Relaxed structures from a DFT study of a Si vacancy near the interface of SiO2 on Si0.5Ge0.5(001) strained to Si

They can include metastable forms and reference structures, such as a clean host or a free molecule. Learned potentials proposed many of the starting structures, and made any amorphous part.

A periodic cell (Ge44H6O69Si88, charge -3, net moment 1 μB), relaxed in r2SCAN:
207
Lattice="10.8886 0 0 0 10.8886 0 0.5626 0.159 30.5215" pbc="T T T"
O 2.865 8.165 0.106
O 8.388 2.662 0.241
Si 1.699 7.099 0.613
Si 3.927 9.325 0.64
Si 1.328 1.272 0.739
Si 4.402 4.15 0.651
Si 7.289 1.552 0.788
Si 7.505 7.372 0.793
Si 9.131 9.118 0.755
Si 9.434 3.777 0.882
Si 2.796 5.394 1.871
Si 8.297 5.489 2.006
Ge 0.129 8.242 1.97
Ge 5.612 8.245 1.954
Si 2.799 10.871 2.01
Ge 5.722 2.805 2.063
Si 8.273 10.814 2.128
Ge 0.09 2.623 2.21
Ge 4.199 6.765 3.319
Ge 4.213 1.384 3.366
Si 1.54 4.074 3.404
Ge 9.703 6.789 3.433
Si 1.49 9.543 3.445
Si 7.029 4.151 3.492
Si 6.884 9.546 3.499
Ge 9.599 1.254 3.594
Si 2.89 2.76 4.794
Ge 5.548 5.413 4.845
Si 2.868 8.168 4.753
Si 8.3 8.186 4.797
Si 8.306 2.764 4.878
Ge 0.162 5.382 4.854
Ge 0.142 10.79 4.948
Ge 5.528 10.885 4.88
Ge 1.557 1.374 6.234
Ge 1.56 6.803 6.228
Ge 6.976 6.806 6.231
Si 4.15 9.496 6.233
Ge 6.959 1.379 6.273
Si 4.191 4.06 6.266
Si 9.659 4.055 6.276
Si 9.605 9.461 6.292
Si 8.291 5.386 7.635
Ge 5.569 8.188 7.636
Si 2.841 10.843 7.643
Ge 0.158 2.73 7.673
Ge 5.582 2.749 7.696
Si 2.847 5.394 7.653
Ge 0.141 8.152 7.67
Si 8.282 10.838 7.661
Ge 4.182 1.326 9.063
Ge 9.635 1.334 9.07
Si 1.529 4.063 9.086
Si 6.991 4.077 9.095
Ge 9.63 6.741 9.059
Ge 4.181 6.784 9.055
Si 1.504 9.531 9.066
Si 6.943 9.509 9.065
Si 8.284 8.14 10.432
Si 2.878 2.733 10.477
Si 8.324 2.724 10.504
Ge 5.569 5.397 10.477
Ge 10.996 5.352 10.499
Si 2.846 8.195 10.451
Ge 5.556 10.824 10.484
Ge 11.022 10.853 10.509
Ge 1.52 6.779 11.841
Si 9.593 9.472 11.834
Ge 1.581 1.343 11.91
Ge 6.938 1.348 11.882
Si 4.225 4.042 11.902
Ge 6.954 6.787 11.891
Si 4.161 9.504 11.898
Si 9.656 4.023 11.975
Si 2.919 5.459 13.24
Ge 10.95 8.126 13.232
Si 8.237 10.774 13.232
Si 8.207 5.335 13.317
Ge 5.55 8.18 13.302
Ge 5.516 2.645 13.358
Ge 0.258 2.738 13.384
Si 2.939 10.891 13.352
Ge 9.655 1.212 14.563
Si 1.499 9.452 14.559
Si 1.635 4.229 14.738
Ge 9.466 6.816 14.659
Si 6.852 9.567 14.737
Si 6.922 3.985 14.78
Ge 4.315 6.692 14.759
Ge 3.962 1.582 14.924
Si 11.012 10.711 15.926
Si 8.381 2.593 16.01
Ge 10.936 5.492 15.976
Si 2.821 8.134 15.95
Si 8.107 8.131 16.114
Ge 5.535 0.108 16.185
Ge 5.412 4.963 16.423
O 1.16 0.862 16.68
Si 3.07 4.018 16.689
Si 10.137 3.621 17.176
Si 1.66 6.597 17.28
Si 9.423 9.64 17.338
Si 4.001 9.559 17.357
Si 7.339 1.103 17.5
O 2.678 5.37 17.623
Si 0.999 2.13 17.676
O 2.469 2.84 17.731
Ge 6.778 6.853 17.73
O 8.429 10.823 17.893
O 5.737 3.869 17.975
H 3.077 10.419 18.153
H 9.746 4.006 18.547
O 1.126 7.188 18.712
O 10.012 8.935 18.71
Si 5.368 8.434 18.837
O 7.06 1.847 18.947
O 0.51 1.432 19.08
Si 6.536 3.37 19.238
Si 10.664 7.648 19.445
O 9.619 6.41 19.518
O 7.765 4.373 19.671
Si 8.042 5.984 19.676
O 6.026 9.726 19.681
O 4.716 7.499 20.05
Si 10.951 1.29 20.606
O 5.585 3.296 20.559
O 9.348 1.15 20.901
O 11.117 8.131 20.933
O 4.725 0.829 21.065
Si 5.673 10.409 21.102
O 7.742 6.435 21.248
O 0.721 10.801 21.2
O 0.552 2.624 21.357
Si 4.693 2.385 21.522
O 3.165 2.879 21.514
Si 4.554 7.721 21.636
Si 10.965 9.455 21.836
O 7.049 10.884 21.796
O 1.602 4.982 21.919
Si 8.612 0.234 22.023
O 3.036 7.316 22.036
O 4.894 9.275 21.988
Si 1.75 3.359 22.125
O 9.374 9.695 22.066
O 5.522 6.775 22.525
Si 7.019 6.187 22.665
Si 2.331 6.103 22.825
O 5.296 2.55 23.033
O 6.989 4.613 23.084
O 0.788 9.205 23.266
O 8.779 0.925 23.478
O 3.474 5.269 23.616
O 1.549 2.91 23.665
O 1.333 6.716 23.937
O 7.719 6.99 23.898
Si 6.216 3.492 23.966
H 2.021 3.354 24.375
Si 0.676 8.104 24.436
O 7.219 2.545 24.812
O 10.034 7.797 24.773
Si 8.13 1.213 24.918
O 5.324 4.264 25.084
Si 3.96 5.114 25.135
Si 8.605 7.244 25.221
O 7.242 10.817 25.41
O 2.77 4.263 25.846
O 4.16 6.564 25.805
O 1.396 8.661 25.755
O 9.357 1.501 25.935
O 8.764 5.841 26.032
O 7.981 8.384 26.203
O 5.469 8.863 26.209
Si 6.916 9.587 26.427
H 2.879 10.609 26.384
O 0.799 2.704 26.661
Si 4.598 7.672 26.905
Si 2.177 9.443 26.932
Si 10.183 2.246 27.103
Si 2.068 3.584 27.137
O 9.388 3.62 27.468
Si 9.008 5.202 27.504
O 3.275 8.379 27.52
O 3.168 2.633 27.832
O 5.322 4.189 27.903
O 6.941 10.209 27.925
O 5.463 6.867 28.021
O 1.122 9.952 28.047
O 1.651 4.771 28.133
O 5.423 1.475 28.24
O 10.227 6.035 28.198
O 10.349 1.16 28.296
O 7.638 5.362 28.336
Si 4.618 2.849 28.518
Si 6.055 5.471 28.612
Si 6.18 0.254 29.016
Si 0.604 5.538 29.1
Si 11.047 10.783 29.06
O 9.951 9.772 29.692
O 1.422 6.74 29.796
O 5.107 10.231 29.818
H 7.75 7.281 29.887
O 7.26 0.943 29.983
O 4.479 3.146 30.097
O 10.91 4.481 30.154
O 5.767 5.399 30.204
O 0.998 0.421 30.319
H 2.49 2.375 30.318

A periodic cell (Ge44H6O69Si88, charge -2), relaxed in r2SCAN:
207
Lattice="10.8886 0 0 0 10.8886 0 0.5626 0.159 30.5215" pbc="T T T"
O 2.868 8.159 0.129
O 8.382 2.661 0.257
Si 4.408 4.152 0.638
Si 1.698 7.084 0.599
Si 3.941 9.32 0.625
Si 1.317 1.25 0.718
Si 7.284 1.539 0.776
Si 7.508 7.349 0.768
Si 9.148 9.106 0.75
Si 9.444 3.778 0.857
Si 2.802 5.39 1.875
Si 8.309 5.491 2.01
Ge 0.142 8.226 1.975
Ge 5.62 8.223 1.951
Si 2.806 10.87 2.006
Ge 5.719 2.794 2.058
Si 8.279 10.815 2.128
Ge 0.098 2.624 2.196
Ge 4.202 6.755 3.323
Ge 4.214 1.379 3.37
Si 1.534 4.077 3.408
Ge 9.712 6.785 3.442
Si 1.49 9.546 3.445
Si 7.016 4.149 3.491
Si 6.878 9.545 3.497
Ge 9.615 1.253 3.582
Si 2.884 2.755 4.805
Si 2.869 8.164 4.763
Si 8.3 8.179 4.812
Si 8.312 2.75 4.879
Ge 0.169 5.386 4.869
Ge 5.545 5.415 4.854
Ge 5.528 10.887 4.887
Ge 0.142 10.794 4.953
Ge 1.548 1.375 6.243
Ge 1.562 6.806 6.241
Ge 6.965 6.807 6.237
Si 4.151 9.496 6.238
Ge 6.956 1.378 6.277
Si 4.184 4.062 6.272
Si 9.659 4.053 6.277
Si 9.605 9.466 6.298
Si 8.287 5.388 7.637
Si 2.836 10.843 7.648
Ge 0.154 2.728 7.687
Ge 5.574 2.746 7.698
Si 2.856 5.408 7.675
Ge 11.022 8.148 7.679
Ge 5.566 8.191 7.653
Si 8.28 10.841 7.676
Ge 4.176 1.321 9.066
Ge 9.632 1.33 9.088
Si 1.527 4.071 9.089
Si 6.98 4.078 9.091
Ge 9.619 6.742 9.063
Ge 4.197 6.791 9.092
Si 1.504 9.524 9.067
Si 6.937 9.513 9.085
Si 8.272 8.134 10.449
Si 2.885 2.741 10.473
Si 8.3 2.724 10.5
Ge 10.98 5.35 10.493
Ge 5.604 5.406 10.507
Si 2.84 8.202 10.473
Ge 5.541 10.827 10.501
Ge 11.017 10.827 10.51
Ge 1.495 6.781 11.833
Si 9.583 9.458 11.85
Ge 1.564 1.351 11.875
Ge 6.916 1.355 11.891
Si 4.228 4.055 11.9
Si 4.166 9.501 11.934
Si 9.61 4.042 11.953
Ge 6.999 6.772 11.955
Si 2.888 5.452 13.215
Si 8.217 10.768 13.227
Ge 11.069 2.716 13.294
Ge 5.542 8.136 13.332
Ge 10.926 8.093 13.25
Si 2.877 10.893 13.346
Ge 5.618 2.779 13.377
Si 8.243 5.318 13.417
Ge 9.598 1.247 14.544
Si 1.438 9.468 14.547
Si 1.606 4.119 14.612
Si 6.894 9.499 14.731
Ge 4.198 1.428 14.826
Ge 4.205 6.719 14.774
Ge 9.598 6.737 14.795
Si 6.833 4.163 14.939
Si 10.923 10.71 15.881
Si 8.366 2.673 15.979
Si 2.777 8.225 15.958
Si 3.222 3.234 16.116
Ge 0.3 5.421 16.097
Si 8.121 8.074 16.151
Ge 5.632 10.919 16.218
O 1.098 0.812 16.651
Ge 4.873 5.089 16.694
Si 10.146 3.606 17.195
Si 9.4 9.639 17.338
Si 1.969 6.577 17.396
Si 3.992 9.606 17.372
Si 7.384 1.153 17.475
O 2.45 2.772 17.537
Si 0.968 2.084 17.648
O 3.298 5.744 17.749
Ge 6.692 6.897 17.748
O 8.447 10.858 17.919
O 5.462 3.975 18.08
H 3.102 10.557 18.098
H 9.75 3.981 18.568
O 10.115 8.933 18.642
O 1.185 7.097 18.748
O 6.973 1.944 18.85
Si 5.362 8.502 18.875
O 0.579 1.422 19.091
Si 6.428 3.447 19.214
O 9.6 6.434 19.444
Si 10.705 7.624 19.405
O 7.697 4.432 19.549
Si 8.014 6.036 19.631
O 5.993 9.813 19.705
O 4.724 7.566 20.088
Si 10.976 1.297 20.609
O 5.624 3.305 20.621
O 9.365 1.172 20.887
O 11.104 8.127 20.905
O 4.694 0.861 21.127
Si 5.664 10.46 21.146
O 7.763 6.418 21.23
O 0.721 10.8 21.205
O 0.565 2.641 21.351
O 3.171 2.936 21.524
Si 4.69 2.421 21.565
Si 4.58 7.758 21.676
Si 10.947 9.447 21.811
O 7.051 10.96 21.803
O 1.598 5.017 21.934
Si 8.623 0.261 22.011
O 4.931 9.307 22.045
O 9.355 9.705 22.029
Si 1.748 3.392 22.128
O 3.063 7.347 22.08
O 5.558 6.798 22.54
Si 7.051 6.193 22.654
Si 2.35 6.122 22.842
O 5.276 2.585 23.082
O 7.013 4.625 23.097
O 0.753 9.19 23.248
O 8.813 0.928 23.479
O 3.493 5.27 23.62
O 1.538 2.935 23.665
O 7.787 6.999 23.868
Si 6.235 3.515 23.985
O 1.362 6.728 23.97
H 2.038 3.36 24.367
Si 0.695 8.119 24.443
O 7.239 2.552 24.816
Si 8.142 1.213 24.908
O 10.074 7.796 24.856
O 5.362 4.302 25.112
Si 3.977 5.118 25.138
Si 8.624 7.243 25.22
O 7.245 10.817 25.395
O 1.448 8.728 25.724
O 2.796 4.245 25.844
O 4.143 6.568 25.821
O 9.358 1.484 25.949
O 8.749 5.831 26.029
O 7.968 8.374 26.192
O 5.459 8.87 26.208
Si 6.914 9.586 26.404
H 2.908 10.654 26.465
O 0.801 2.697 26.661
Si 4.593 7.678 26.907
Si 2.196 9.466 26.944
Si 10.185 2.24 27.102
Si 2.074 3.577 27.123
O 9.393 3.614 27.475
Si 9.003 5.194 27.494
O 3.278 8.387 27.54
O 3.16 2.626 27.845
O 5.314 4.189 27.913
O 6.944 10.209 27.908
O 5.465 6.873 28.025
O 1.657 4.773 28.116
O 1.111 9.932 28.058
O 10.219 6.033 28.195
O 10.357 1.163 28.312
O 5.424 1.479 28.251
O 7.639 5.352 28.344
Si 4.61 2.848 28.519
Si 6.054 5.474 28.602
Si 6.185 0.247 28.996
Si 0.605 5.534 29.074
Si 11.035 10.768 29.056
O 9.929 9.76 29.691
O 1.419 6.732 29.79
O 5.115 10.221 29.808
H 7.772 7.28 29.857
O 7.267 0.918 29.982
O 4.465 3.147 30.103
O 10.919 4.473 30.135
O 5.772 5.402 30.203
O 0.973 0.376 30.345
H 2.474 2.333 30.274

A periodic cell (Ge44H6O69Si88, charge -2), relaxed in r2SCAN:
207
Lattice="10.8886 0 0 0 10.8886 0 0.5626 0.159 30.5215" pbc="T T T"
O 2.867 8.161 0.12
O 8.382 2.663 0.251
Si 4.409 4.153 0.625
Si 1.699 7.087 0.593
Si 3.939 9.323 0.62
Si 1.315 1.256 0.708
Si 9.148 9.108 0.744
Si 7.285 1.54 0.771
Si 7.505 7.354 0.762
Si 9.441 3.782 0.854
Si 2.807 5.394 1.868
Ge 5.62 8.23 1.946
Ge 5.717 2.796 2.048
Si 8.305 5.495 2.004
Ge 0.142 8.229 1.968
Si 2.803 10.875 1.996
Si 8.283 10.819 2.123
Ge 0.1 2.631 2.19
Ge 4.205 6.762 3.318
Ge 4.213 1.383 3.36
Si 1.537 4.085 3.402
Ge 9.709 6.79 3.434
Si 1.49 9.552 3.439
Si 7.014 4.154 3.483
Si 6.88 9.552 3.493
Ge 9.618 1.26 3.578
Si 2.891 2.761 4.796
Ge 5.549 5.423 4.849
Si 2.872 8.173 4.757
Si 8.303 8.188 4.808
Si 8.314 2.759 4.872
Ge 0.169 5.397 4.861
Ge 0.148 10.803 4.949
Ge 5.529 10.897 4.88
Ge 1.556 1.386 6.238
Ge 1.56 6.818 6.233
Ge 6.97 6.815 6.234
Si 4.153 9.508 6.232
Ge 6.957 1.39 6.271
Si 4.19 4.068 6.264
Si 9.661 4.064 6.271
Si 9.61 9.476 6.293
Si 8.295 5.401 7.638
Ge 5.569 8.2 7.644
Si 2.845 10.858 7.647
Ge 0.159 2.741 7.678
Ge 5.584 2.761 7.699
Si 2.85 5.409 7.657
Ge 0.142 8.166 7.68
Si 8.287 10.855 7.666
Ge 4.184 1.339 9.068
Ge 9.637 1.348 9.077
Si 1.529 4.079 9.09
Si 6.991 4.093 9.1
Ge 4.183 6.796 9.06
Ge 9.633 6.752 9.064
Si 1.506 9.548 9.071
Si 6.944 9.527 9.069
Si 8.284 8.154 10.434
Si 2.879 2.748 10.48
Si 8.325 2.738 10.509
Ge 5.572 5.413 10.483
Ge 10.998 5.367 10.506
Si 2.846 8.209 10.454
Ge 5.559 10.842 10.49
Ge 11.025 10.869 10.515
Ge 1.521 6.795 11.845
Si 9.593 9.487 11.836
Ge 1.582 1.36 11.915
Ge 6.939 1.366 11.887
Si 4.226 4.057 11.904
Ge 6.955 6.804 11.896
Si 4.162 9.518 11.898
Si 9.657 4.036 11.98
Si 2.922 5.475 13.241
Ge 10.948 8.14 13.234
Si 8.237 10.789 13.234
Si 8.208 5.349 13.32
Ge 5.549 8.195 13.303
Ge 5.515 2.662 13.363
Ge 0.258 2.753 13.391
Si 2.94 10.904 13.351
Ge 9.655 1.224 14.565
Si 1.5 9.464 14.557
Si 1.641 4.243 14.74
Ge 9.467 6.827 14.662
Si 6.852 9.581 14.738
Si 6.921 4 14.785
Ge 4.32 6.702 14.759
Ge 3.96 1.593 14.923
Si 2.823 8.145 15.944
Si 11.015 10.723 15.926
Si 8.382 2.607 16.012
Ge 10.939 5.501 15.977
Si 8.106 8.142 16.113
Ge 5.533 0.121 16.185
Ge 5.42 4.975 16.437
O 1.168 0.88 16.664
Si 3.073 4.038 16.699
Si 10.142 3.63 17.178
Si 1.66 6.614 17.279
Si 9.425 9.65 17.34
Si 3.999 9.57 17.353
Si 7.338 1.114 17.5
O 2.678 5.387 17.627
Si 1.005 2.138 17.674
O 2.475 2.852 17.729
Ge 6.778 6.863 17.73
O 8.429 10.834 17.884
O 5.74 3.863 17.967
H 3.07 10.431 18.144
H 9.751 4.016 18.548
O 1.125 7.209 18.705
O 10.007 8.946 18.711
Si 5.363 8.442 18.833
O 7.059 1.851 18.948
O 0.514 1.426 19.068
Si 6.535 3.373 19.238
Si 10.661 7.659 19.444
O 9.619 6.418 19.506
O 7.766 4.377 19.661
Si 8.044 5.987 19.67
O 6.027 9.73 19.673
O 4.71 7.505 20.04
Si 10.951 1.29 20.596
O 5.579 3.304 20.553
O 9.347 1.147 20.886
O 11.114 8.134 20.933
O 4.727 0.834 21.054
Si 5.673 10.414 21.096
O 7.74 6.439 21.238
O 0.723 10.805 21.195
O 0.546 2.631 21.338
Si 4.688 2.388 21.515
O 3.16 2.878 21.507
Si 4.549 7.727 21.627
Si 10.967 9.461 21.834
O 7.05 10.884 21.791
O 1.6 4.987 21.901
Si 8.613 0.237 22.013
O 3.031 7.323 22.027
O 4.893 9.279 21.979
Si 1.743 3.363 22.109
O 9.377 9.7 22.068
O 5.517 6.776 22.511
Si 7.013 6.188 22.652
Si 2.328 6.106 22.81
O 5.293 2.55 23.026
O 6.987 4.614 23.075
O 0.792 9.209 23.264
O 8.779 0.936 23.466
O 3.472 5.271 23.601
O 1.533 2.919 23.65
O 1.332 6.714 23.928
O 7.711 6.991 23.887
Si 6.214 3.494 23.956
H 2.02 3.358 24.353
Si 0.674 8.101 24.425
O 7.215 2.547 24.809
O 10.031 7.795 24.762
Si 8.126 1.215 24.903
O 5.322 4.266 25.077
Si 3.958 5.114 25.117
Si 8.602 7.241 25.203
O 7.242 10.814 25.395
O 2.768 4.26 25.83
O 4.153 6.56 25.801
O 1.387 8.649 25.755
O 9.349 1.495 25.932
O 8.763 5.834 26.014
O 7.977 8.374 26.194
O 5.464 8.862 26.198
Si 6.916 9.581 26.403
H 2.861 10.61 26.383
O 0.797 2.695 26.659
Si 4.593 7.671 26.892
Si 2.17 9.436 26.924
Si 10.178 2.24 27.093
Si 2.07 3.577 27.115
O 9.389 3.616 27.467
Si 9.009 5.199 27.481
O 3.275 8.38 27.518
O 3.172 2.628 27.815
O 5.329 4.186 27.895
O 6.943 10.203 27.907
O 5.459 6.869 28.015
O 1.663 4.762 28.123
O 1.116 9.936 28.052
O 5.43 1.478 28.242
O 10.23 6.033 28.178
O 10.344 1.155 28.295
O 7.645 5.369 28.327
Si 4.617 2.85 28.502
Si 6.06 5.475 28.59
Si 6.186 0.247 28.992
Si 11.032 10.769 29.046
Si 0.608 5.534 29.069
O 9.93 9.758 29.683
O 1.422 6.734 29.782
O 5.114 10.225 29.802
H 7.769 7.288 29.851
O 7.27 0.917 29.976
O 4.462 3.154 30.084
O 10.912 4.481 30.131
O 5.778 5.4 30.19
O 0.966 0.389 30.332
H 2.475 2.336 30.264

A periodic cell (Ge44H6O69Si88, charge -2), relaxed in r2SCAN:
207
Lattice="10.8886 0 0 0 10.8886 0 0.5626 0.159 30.5215" pbc="T T T"
O 2.862 8.177 0.104
O 8.371 2.678 0.243
Si 4.416 4.159 0.639
Si 1.693 7.107 0.589
Si 3.938 9.333 0.611
Si 1.322 1.273 0.711
Si 7.284 1.552 0.777
Si 7.506 7.366 0.767
Si 9.144 9.119 0.751
Si 9.427 3.794 0.858
Si 2.798 5.404 1.851
Ge 5.613 8.24 1.938
Si 8.302 5.506 2.006
Ge 0.139 8.246 1.968
Si 2.811 10.89 1.989
Ge 5.722 2.808 2.061
Si 8.28 10.829 2.124
Ge 0.088 2.637 2.18
Ge 4.198 6.767 3.308
Ge 4.214 1.391 3.361
Si 1.534 4.088 3.38
Ge 9.71 6.802 3.433
Si 1.496 9.565 3.43
Si 7.021 4.166 3.488
Si 6.875 9.557 3.481
Ge 9.614 1.269 3.578
Si 2.869 8.181 4.743
Si 2.877 2.775 4.777
Ge 0.171 5.396 4.846
Ge 5.543 5.43 4.842
Si 8.297 8.198 4.791
Si 8.313 2.771 4.869
Ge 0.149 10.812 4.942
Ge 5.527 10.895 4.87
Ge 1.55 1.406 6.228
Si 4.168 4.078 6.244
Ge 1.558 6.822 6.218
Ge 6.964 6.831 6.223
Si 4.147 9.513 6.221
Ge 6.949 1.396 6.256
Si 9.66 4.075 6.262
Si 9.598 9.487 6.275
Si 2.843 5.415 7.647
Si 8.288 5.409 7.618
Ge 5.562 8.213 7.638
Ge 11.016 8.165 7.648
Si 2.834 10.862 7.624
Ge 0.151 2.756 7.673
Ge 5.557 2.762 7.665
Si 8.275 10.864 7.65
Si 6.972 4.087 9.048
Ge 9.629 6.757 9.049
Si 1.502 9.538 9.026
Ge 4.179 1.331 9.05
Ge 9.628 1.349 9.063
Si 1.531 4.085 9.084
Ge 4.185 6.798 9.05
Si 6.945 9.534 9.064
Si 2.839 8.219 10.421
Si 8.288 8.163 10.426
Si 2.877 2.736 10.462
Si 8.283 2.745 10.465
Ge 5.586 5.406 10.457
Ge 10.995 5.385 10.497
Ge 5.555 10.847 10.491
Ge 11.02 10.843 10.471
Ge 1.51 6.835 11.836
Si 9.594 9.495 11.832
Ge 1.551 1.338 11.864
Ge 6.926 1.388 11.889
Si 4.225 4.065 11.864
Si 9.599 4.051 11.913
Ge 6.968 6.799 11.88
Si 4.134 9.526 11.885
Si 2.825 5.393 13.185
Si 8.249 10.813 13.225
Ge 11.084 2.764 13.256
Si 8.254 5.39 13.334
Ge 5.543 8.183 13.26
Ge 10.95 8.163 13.258
Si 2.901 10.907 13.337
Ge 5.501 2.697 13.361
Ge 9.672 1.267 14.552
Si 1.734 3.962 14.621
Ge 4.177 6.735 14.636
Si 1.475 9.495 14.61
Ge 9.608 6.768 14.742
Si 6.891 9.533 14.677
Si 6.935 4.048 14.768
Ge 3.932 1.586 14.893
Ge 0.298 5.358 15.943
Si 8.422 2.671 16.007
Si 2.803 8.145 15.985
Si 11.053 10.841 15.99
Si 8.197 8.175 16.105
Ge 5.546 10.96 16.084
Ge 5.398 5.29 16.19
O 1.252 1.006 16.674
Si 10.198 3.656 17.228
Si 3.995 9.614 17.333
Si 7.26 1.163 17.369
Si 1.741 6.574 17.364
Si 9.399 9.775 17.386
Si 1.126 2.246 17.72
Si 3.706 4.212 17.705
Ge 6.743 6.986 17.683
O 2.603 2.976 17.86
O 8.358 10.942 17.913
O 2.852 5.565 18.049
H 3.056 10.517 18.058
H 9.768 4.08 18.579
O 0.975 7.253 18.636
O 6.674 1.984 18.672
O 9.894 9.021 18.771
O 4.832 3.923 18.859
Si 5.304 8.503 18.855
O 0.636 1.475 19.097
Si 6.241 3.349 19.41
O 7.472 4.414 19.398
O 9.484 6.432 19.418
Si 10.533 7.677 19.419
Si 7.911 5.987 19.587
O 5.955 9.774 19.719
O 4.713 7.511 20.052
Si 11.041 1.258 20.606
O 9.424 1.164 20.892
O 10.995 8.079 20.929
O 5.925 3.008 20.954
O 0.752 10.721 21.139
O 7.702 6.274 21.204
Si 5.69 10.364 21.201
O 4.669 0.726 21.331
O 0.683 2.536 21.42
O 3.304 2.925 21.568
Si 4.583 7.653 21.655
Si 4.759 2.278 21.786
Si 10.961 9.419 21.83
O 7.099 10.905 21.759
Si 8.651 0.289 22.03
O 1.64 4.93 21.963
O 3.056 7.277 22.05
O 5.021 9.162 22.078
O 9.402 9.75 22.141
Si 1.853 3.317 22.182
O 5.519 6.634 22.49
Si 7.024 6.081 22.656
Si 2.359 6.067 22.859
O 7.009 4.53 23.149
O 0.829 9.147 23.231
O 5.239 2.481 23.329
O 8.749 1.038 23.463
O 1.681 2.845 23.716
O 3.507 5.248 23.657
O 7.743 6.948 23.833
O 1.353 6.681 23.962
Si 6.238 3.483 24.122
H 2.137 3.307 24.425
Si 0.689 8.077 24.428
O 10.038 7.781 24.74
Si 8.161 1.223 24.948
O 7.258 2.567 24.978
O 5.385 4.359 25.189
Si 3.979 5.14 25.184
Si 8.607 7.219 25.173
O 7.283 10.8 25.385
O 4.12 6.609 25.822
O 1.39 8.65 25.75
O 9.418 1.452 25.942
O 2.805 4.259 25.88
O 8.763 5.817 25.989
O 7.965 8.351 26.152
O 5.468 8.884 26.216
Si 6.933 9.578 26.403
H 2.844 10.627 26.36
O 0.816 2.709 26.683
Si 4.59 7.703 26.92
Si 2.162 9.456 26.92
Si 10.2 2.242 27.112
Si 2.088 3.579 27.16
O 9.381 3.609 27.447
Si 9.009 5.194 27.466
O 3.274 8.422 27.536
O 3.181 2.617 27.852
O 5.323 4.191 27.918
O 6.977 10.208 27.901
O 5.455 6.877 28.025
O 1.096 9.955 28.032
O 10.238 6.028 28.147
O 5.45 1.478 28.235
O 1.679 4.769 28.157
O 10.355 1.183 28.332
O 7.644 5.377 28.307
Si 4.633 2.843 28.525
Si 6.062 5.481 28.6
Si 6.204 0.245 28.99
Si 0.602 5.55 29.075
Si 11.039 10.78 29.06
O 9.935 9.772 29.69
O 1.402 6.761 29.779
O 5.126 10.217 29.785
H 7.772 7.292 29.855
O 7.275 0.921 29.98
O 4.492 3.137 30.107
O 10.887 4.504 30.13
O 5.791 5.402 30.199
O 1.002 0.381 30.33
H 2.465 2.367 30.267
